DFT results

formula; space group; method; result
orthorhombic O12Rb2Sb2UW; Pmc2_1; DFT (r2SCAN); "shear modulus of elasticity 56 GPa; modulus of elasticity in tension 139 GPa"
orthorhombic CsGeHgK; Pbcm; r²SCAN+rVV10; enthalpy of formation -0.26 eV/atom